| Compound | System | Functional | Remark | E$_{B}$(Zr 3d5/2) (adsorbate-free surface E$_{vac}$ = 0, calibrated to one experimental line) [eV] |
|---|---|---|---|---|
| hydroxylated hexagonal La$_{2}$O$_{3}$(0001) with a surface OH concentration of 10.0 × 10¹⁴ cm⁻² | Zr atom (in Cl3Zr; bonded to 3 Cl, and to 3 O of the surface) of the adsorbed product of the step O-H* + ZrCl4 → O-ZrCl3* + HCl, adsorbed at a surface density of 0.83 × 10¹⁴ per cm² | PBEsol ΔSCF on r²SCAN+rVV10 geometries | its lab check passed, but had no case like this; one of several forms of this termination; the surface is metastable, as it has a lower form; its calibration, in a metal, may not carry over; the product may have lower forms; a little less sure, as it converged slowly; less sure for a transition metal in a compound | 185.09 |
| surface-hydroxylated m-ZrO$_{2}$($\bar{1}$11) (4.5 OH_br/nm²) | surface Zr atom (bonded to 6 O, and to N of the adsorbate; 1.3 Å below the adsorbate-free surface's top heavy atom) beside the adsorbed product of the step O-H* + O-Zr(C5H5)(NMe2)2* → (O)2Zr(C5H5)(NMe2)* + HNMe2 (earlier: ZrCp(NMe2)3 binds at O-H and loses NMe2 as HNMe2), adsorbed at a surface density of 0.75 × 10¹⁴ per cm² | PBEsol ΔSCF on r²SCAN+rVV10 geometries | its lab check passed, but had no case like this; its calibration, in a metal, may not carry over; the product may have lower forms; less sure for a transition metal in a compound | 185.77 |